Crystal  Symmetry  Method  Result
NbLaBaO5  P21/c, #14  r²SCAN+rVV10  total magnetic moment per atom 0.00 μB per atom
NaAlH4 (sodium tetrahydroaluminate)  Imma, #74  r2SCAN  modulus of elasticity in shear 8 GPa; Young modulus 20 GPa